We ran DFT (PBEsol) on YRhInAl4 (space group P4/mmm) and found that its resistivity at 300 K is 11.9 μΩ cm.

When NbRuAl (space group Cmcm) is calculated with r2SCAN meta-GGA, the resistivity at 300 K is 45.0 μΩ cm.

When Mo₂VN₃ (space group R32, #155) is calculated with DFT (PBEsol), the resistivity at 300 K is 12.3 μΩ cm.

When ordered Ta₀.₅Nb₀.₅Co₃ (space group Fm3̄m, #225) (+3% biaxial (110) strain at constant perpendicular cell length) is calculated with r2SCAN meta-GGA, the resistivity at 300 K is 13.0 μΩ cm.

When Al₂W₃Si₄ (space group C2, #5) is calculated with r2SCAN meta-GGA, the resistivity at 300 K is 48.2 μΩ cm.

When Hf₂ZrB₆ (space group P6/mmm, #191) is calculated with r2SCAN meta-GGA, the resistivity at 300 K is 5.1 μΩ cm.

When CuAl7 (space group Fm-3m) (on the lattice of AgAl7) is calculated with r2SCAN meta-GGA, the resistivity at 300 K is 7.7 μΩ cm.

When Lu₂SbTe (space group R3m, #160) (constrained to the Y₂SbTe lattice) is calculated with r2SCAN meta-GGA, the resistivity at 300 K is 130.1 μΩ cm.

We ran DFT (PBEsol) on NiSn (space group P63/mmc) and found that its resistivity at 300 K is 6.1 μΩ cm.

When ZrCu2Zn (space group Fm-3m) is calculated with DFT (PBEsol), the resistivity at 300 K is 20.7 μΩ cm.

When ordered ZrSb₀.₅P₀.₅ (space group P6₃/mmc, #194) is calculated with r2SCAN meta-GGA, the resistivity at 300 K is 30.6 μΩ cm.

We ran DFT (PBEsol) on Cu₃GeS₄ (space group I4̄2m, #121) (constrained to the Ag₃GeS₄ lattice) and found that its resistivity at 300 K is 64.6 μΩ cm.